DFT results

compound & symmetry & system & theory & remark & result \\
\hline
orthorhombic Ca3SiO & Imma, No. 74 & point defect Cr_Ca (10-fold site), dopant: Cr, 4.17% & PBEsol+DMFT & - & largest screened d-shell local moment in the paramagnetic phase 4.622 Bohr magnetons; instantaneous d-shell moment (maximum over sites) 4.668 Bohr magnetons \\
RuCoNiAl & - & (100)-cut slab, with a thickness of about 7 Å & PBEsol+DMFT & - & largest screened d-shell local moment in the paramagnetic phase 1.124 Bohr magnetons; instantaneous d-shell moment (maximum over sites) 1.687 Bohr magnetons; m*/m_band 2.078 \\
zinc-blende ZnSe & F-43m, No. 216 & point defect Nb_Zn, substituted fraction x = 1/16 & PBEsol+DMFT & - & largest screened d-shell local moment in the paramagnetic phase 2.576 Bohr magnetons; instantaneous d-shell moment (maximum over sites) 2.785 Bohr magnetons \\
tetragonal Fe3Co2Pt7Ni2 & P4/mmm, No. 123 & - & PBEsol+DMFT & - & largest screened d-shell local moment in the paramagnetic phase 2.559 Bohr magnetons; instantaneous d-shell moment (maximum over sites) 2.809 Bohr magnetons \\
Hf2ZrVSe8 & P2/m & Nb substituting for Hf (site 1 of 2), 1 in 4 & PBEsol+DMFT & - & largest screened d-shell local moment in the paramagnetic phase 1.560 Bohr magnetons; instantaneous d-shell moment (maximum over sites) 2.238 Bohr magnetons \\
tavorite-type HFeSO5 & - & - & PBEsol+DMFT & not the ground state & largest screened d-shell local moment in the paramagnetic phase 4.720 Bohr magnetons; instantaneous d-shell moment (maximum over sites) 4.746 Bohr magnetons \\
monoclinic TiMo6Co & C2/m, No. 12 & - & PBEsol+DMFT & - & largest screened d-shell local moment in the paramagnetic phase 0.920 Bohr magnetons; instantaneous d-shell moment (maximum over sites) 1.767 Bohr magnetons \\
Fe3Pt2Pd & - & (101)-cut slab, t_film ≈ 10 Å, surface ∥ parent {301}_tet, Ag replacing the outermost Pt & PBEsol+DMFT & - & largest screened d-shell local moment in the paramagnetic phase 2.847 Bohr magnetons; instantaneous d-shell moment (maximum over sites) 2.964 Bohr magnetons \\